DFT results

A Ga atom (bonded to 3 Cl, and to Ru of the surface) of intact adsorbed GaCl3 on Ru(0001), with a full layer of H in fcc hollows (coverage 0.99 per nm²) was studied in r²SCAN+rVV10, where its shortest bond length Ga-Cl equals 2.17 Å, its longest bond length Ga-Cl equals 2.18 Å, its bond length Ga-Ru (to the surface) equals 2.74 Å and its height above the adsorbate-free surface's top heavy atom equals 2.8 Å. The S–Pt complex ($\mathrm{S_{Si}}$–$\mathrm{Pt_{Si}}$) in diamond cubic Si (net magnetization 1 μB (q = +1), 2 μB (q = 0)) was studied in HISS (remark: the spin is unsure; from an extrapolated curve; such barriers missed their lab check, and real ones can be far lower), where its classical capture barrier from the configuration-coordinate curves (electron capture at charge +1) equals 0.46 eV and its classical capture barrier from the configuration-coordinate curves (hole capture at charge 0) equals 0.87 eV. Within ωB97M-V//r²SCAN+rVV10, the ligand transfer F* + TiCl4 → Cl* + TiFCl3, which hands Cl to a top Al atom (originally bonded to 5 F; already with 1 Cl in place of as many F) on α-AlF3(01-12) at its fivefold site (1.92 nm² cell) (remark: r2SCAN+rVV10 missed its lab check on barriers; no saddle was found; other bonds change too; the barrier may be largely the molecule's release from another site; the ligand ends on another atom) is found to have an activation barrier (from the adsorbed state) of 1.65 eV. Within PBEsol on HSE06 geometries, the vacancy–Mg complex ($\mathrm{V_{Al}}$–$\mathrm{Mg_{Al}}$) in wurtzite AlN (charge -1, spin 3/2, about Cs symmetry, nucleus: Al with 4 N at 1.83 to 1.90 Å, 3.88 Å from the atom with the most spin, mean of 2 alike) (remark: the isotropic part lacks core polarization) is found to have an isotropic ²⁷Al hyperfine coupling a of -6.21 MHz and an axial ²⁷Al hyperfine coupling b (A∥ = a + 2b) of 0.34 MHz. Within ωB97X-D3(BJ), the transition state of the gas-phase abstraction Ta((CH3)3CN)(N(CH3)2)3 + CH3 → Ta(CH3C(CH2)(CH3)N)(N(CH3)2)3 + CH4 (doublet-state reaction) is found to have a magnitude of the imaginary frequency of 1842 cm-1, a total Hirshfeld charge on the first reactant's atoms of 0.03 e and a net spin population on the first reactant's atoms of 0.52. The Li–Sc complex ($\mathrm{Li_{i}}$–$\mathrm{Sc_{Hf}}$) in monoclinic HfO$_{2}$ (charge 0, atom: Li with 5 O at 1.85 to 2.09 Å, 1 Sc at 2.36 Å and 1 Hf at 2.63 Å, part of the defect) was studied in HSE06 ΔSCF on r²SCAN geometries (remark: such values missed their lab check, which had only other elements), where its core-level Li 1s binding-energy shift (relative to Li on Hf's site at charge -3) equals 0.91 eV. Within r²SCAN-D4/SMD//B3LYP-D4 with no outer waters, the aqueous conversion of [TeO(C2HO4)2(OH)3]⁻ (octahedral, singlet, ligand bound by 2 carboxyl O, protonated at carboxyl O ×2) to [Te(C2O4)2(OH)3]⁻ (octahedral, singlet, ligand bound by 3 carboxyl O) (balanced by liquid water; ligand, in any protonation state: oxalate) (remark: not checked against measurements) is found to have a standard Gibbs energy change at 25 °C of -3.4 kJ/mol. Within r²SCAN+rVV10//rev-vdW-DF2, surface-bound HF on (210)-oriented HfSi (silicon termination, axial lengths b < c < a) (remark: the same calculation in rev-vdW-DF2 missed its lab check on binding energies) is found to have a harmonic free energy of adsorption at 10 Pa (200 °C) of 0.27 eV, a harmonic free energy of adsorption at 10 Pa (300 °C) of 0.48 eV and a harmonic free energy of adsorption at 10 Pa (400 °C) of 0.70 eV. Within transition-state theory with Eckart tunneling on ωB97M-V//ωB97X-D3(BJ), gas-phase [Cu(iPr-amd)] + Cl ⟶ [Cu(CH$_{3}$CH(CH$_{3}$)NC(CH$_{2}$)NCH(CH$_{3}$)CH$_{3}$)] + HCl (iPr-amd: N,N'-diisopropylacetamidinate) (remark: not checked against measurements; a lower saddle may exist; the pair may be trapped as a complex) is found to have a log10 of the rate constant in cm³ molecule⁻¹ s⁻¹ (100 °C, high-pressure limit) of -10.3, a log10 of the rate constant in cm³ molecule⁻¹ s⁻¹ (200 °C, high-pressure limit) of -10.6, a log10 of the rate constant in cm³ molecule⁻¹ s⁻¹ (300 °C, high-pressure limit) of -10.7 and a log10 of the rate constant in cm³ molecule⁻¹ s⁻¹ (400 °C, high-pressure limit) of -10.8. Within RPBE, a rhodium adatom on iron (100) (remark: the same calculation in r2SCAN+rVV10 missed its lab check on barriers) is found to have a hopping diffusion barrier in the easiest direction of 1.202 eV and a barrier for exchange with a surface atom of 1.074 eV. The N–F complex ($\mathrm{N_{O}}$–$\mathrm{F_{O}}$) in hexagonal La$_{2}$O$_{3}$ (charge -2, on the O site with 6 La at 2.73 Å and the O site with 4 La at 2.37 to 2.45 Å, atom: F with 6 La at 2.70 to 2.98 Å, 5 O at 2.96 to 3.10 Å and 1 N at 3.11 Å, part of the defect) was studied in r²SCAN ΔSCF (remark: such values missed their lab check, which had only other elements; less sure, as charge may have moved towards the hole), where its core-level F 1s binding-energy shift (relative to F on O's site at charge +1) equals -0.50 eV and its final-state (screening) part of the F 1s shift (relative to F on O's site at charge +1) equals -0.08 eV. Ir substituting for Ga ($\mathrm{Ir_{Ga}}$) in β-Ga$_{2}$O$_{3}$ (octahedral Ga site, neutral charge state) was studied in PBEsol, where its on-site force constant of Ir (softest direction) equals 34.2 eV/Å², its on-site force constant of Ir (intermediate direction) equals 42.7 eV/Å² and its on-site force constant of Ir (stiffest direction) equals 45.3 eV/Å². polar orthorhombic Hf$_{0.5}$Zr$_{0.5}$O$_{2}$ (space group 29) with cation-site Be at 3.12% and compensating O vacancies on 1.56% of the O sublattice ((001)-oriented film at -2% epitaxial strain, biaxial, one Zr$_{16}$Hf$_{15}$BeO$_{63}$ special quasirandom structure, uniform switching through the t-phase) was studied in r²SCAN+rVV10, where its volume per cation site (at the transition state) equals 32.57 Å³ and its calculated band gap (at the transition state) equals 4.53 eV. Within r2SCAN, vanadium substituting for Si in beta-Si$_{3}$N$_{4}$ (net charge +1 e) is found to have an on-site force constant of V (softest direction) of 33.9 eV/Å², an on-site force constant of V (intermediate direction) of 39.7 eV/Å² and an on-site force constant of V (stiffest direction) of 46.5 eV/Å². Within r2SCAN, an O atom (bonded to 1 In, 1 Ga and 2 Zn; 2.65 Å from the defect) at an O vacancy with one H 2.0 Å away (charge -1; as H on metal; the missing O was bonded to 1 In and 2 Ga; the metals nearest to the vacant site are Ga at 1.5 Å, In at 1.6 Å, Ga at 2.3 Å, Ga at 3.3 Å and Zn at 3.6 Å) in amorphous oxide with a metal composition of In:Ga:Zn = 1:4:1 (remark: such values missed their lab check; a learned potential made the glass; metals trap two of the electrons, and in HSE06 such forms are almost never as stable as charge +1) is found to have a quadrupole coupling C_Q of ¹⁷O of 2.29 MHz and a field-gradient asymmetry η of 0.54. Within r²SCAN with semicore states, an O atom (bonded to 1 Ga and 2 Zn at 1.82 to 1.94 Å) in amorphous In-Ga-Zn oxide (In:Ga:Zn = 5:1:6) (defect-free, quenched sample 5) (remark: such values missed their lab check; a learned potential made the glass) is found to have a quadrupole coupling C_Q of ¹⁷O of 5.28 MHz.